When a neutral P-on-Co antisite in RhCoP (space group P4/nmm) (24-atom cell) is calculated with hybrid DFT (HSE06), the mean density of states in a window of roughly ±0.4 eV centred on EF is 0.280 states/eV per atom. When a neutral In vacancy (site 2 of 3) in Ca2In8Ga (space group P4/mmm) (33-atom cell) is calculated with DFT (PBEsol) (remark: doubtful: it relaxed to a cell whose proportions differ from the given one's by over 8%), the mean density of states in a window of roughly ±0.4 eV centred on EF is 0.472 states/eV per atom. When barium iron oxide (BaFeO₃) (space group Pm-3m) is calculated with BEEF-vdW, the mean density of states in a window of roughly ±0.4 eV centred on EF is 0.262 states/eV per atom, the spin polarization near the Fermi level is -26.96 % and the largest single-site spin moment (m_max) is 2.836 Bohr magnetons. When the Ti-Nb-W-Al compound TiNbWAl₅ (space group P4/mmm) is calculated with DFT (r2SCAN), the mean density of states in a window of roughly ±0.4 eV centred on EF is 0.513 states/eV per atom. When Pb incorporated on the vanadium sublattice in L12 Pd₃V (1 in every 8 substituted) is calculated with HSEsol (remark: not the ground state; doubtful: the run may have ended in a false, metastable or unconverged electronic or spin state), the mean density of states in a window of roughly ±0.4 eV centred on EF is 0.421 states/eV per atom, the spin polarization near the Fermi level is 26.44 %, the total magnetic moment per cell is 12.09 Bohr magnetons and the largest single-site spin moment (m_max) is 2.034 Bohr magnetons. When ScHf3Al8 (space group Cm) is calculated with HISS, the mean density of states in a window of roughly ±0.4 eV centred on EF is 0.261 states/eV per atom. When calcium palladium aluminum silicide (CaPdAlSi₂) (space group I-4m2) is calculated with hybrid DFT (HSE06), the mean density of states in a window of roughly ±0.4 eV centred on EF is 0.173 states/eV per atom. We ran DFT (PBEsol) on Zr incorporated on the Nb sublattice in Nb-Au compound NbAu₂ (space group I4/mmm) (1 in every 9 substituted) and found that its mean density of states in a window of roughly ±0.4 eV centred on EF is 0.654 states/eV per atom. We ran DFT (PBEsol) on a neutral H interstitial in RbMnP (space group P4/nmm) (24-atom cell) (remark: doubtful: the run may have ended in a false, metastable or unconverged electronic or spin state) and found that its mean density of states in a window of roughly ±0.4 eV centred on EF is 0.720 states/eV per atom, its spin polarization near the Fermi level is -47.68 %, its total magnetic moment per cell is 13.16 Bohr magnetons and its largest single-site spin moment (m_max) is 1.684 Bohr magnetons. We ran DFT (PBEsol) on the Co-Pd compound Co₅Pd (space group P4/mmm) and found that its mean density of states in a window of roughly ±0.4 eV centred on EF is 1.064 states/eV per atom, its spin polarization near the Fermi level is -69.05 % and its largest single-site spin moment (m_max) is 1.812 Bohr magnetons. When In4GaAlSb6 (space group Pmm2) is calculated with SCAN+rVV10 (remark: doubtful), the mean density of states in a window of roughly ±0.4 eV centred on EF is 0.445 states/eV per atom. We ran TM on Pb incorporated on the Ag sublattice in La-Ag-Al compound LaAg₂Al₂ (space group I4/mmm) (1 in every 10 substituted) and found that its mean density of states in a window of roughly ±0.4 eV centred on EF is 0.536 states/eV per atom. We ran hybrid DFT (HSE06) on a neutral vacant W site (site 3 of 7) in Ta-Nb-W compound Ta₄NbW₁₁ (space group P-4m2) (supercell of 32 atoms) and found that its mean density of states in a window of roughly ±0.4 eV centred on EF is 0.473 states/eV per atom. We ran mBEEF on A15 V₃Ge (space group Pm-3n) and found that its mean density of states in a window of roughly ±0.4 eV centred on EF is 1.214 states/eV per atom. When the Mn-Ir-Pt-Ga compound Mn₃Ir₂Pt₁₀Ga (space group P4mm) (middle dopant pair) is calculated with mTASK, the mean density of states in a window of roughly ±0.4 eV centred on EF is 0.650 states/eV per atom, the spin polarization near the Fermi level is 13.34 %, the total magnetic moment per cell is 13.31 Bohr magnetons and the largest single-site spin moment (m_max) is 4.359 Bohr magnetons. When calcium silver nitride (Ca₆Ag₁₆N) (space group Im-3m) is calculated with DFT (r2SCAN), the mean density of states in a window of roughly ±0.4 eV centred on EF is 0.354 states/eV per atom.